Simulation summary

With LAK on r2SCAN geometries, we obtain for an O atom (bonded to 1 In, 2 Ga and 1 Zn; 2.36 Å from the defect) at interstitial H (charge +1; as a hydroxyl; nearest metals In at 2.3 Å, Ga at 2.4 Å, In at 2.5 Å, Ga at 2.6 Å and Ga at 2.9 Å) in InGaZnO4 (amorphous) (remark: such values missed their lab check; a learned potential made the glass; the sign means little, as η is near 1) a C_Q(¹⁷O) of -2.33 MHz.